DFT results

* Cu2ZnSiS4 (copper zinc silicon sulfide) (space group Pmn2_1): HSE06 formation energy from the elements -0.69 eV atom⁻¹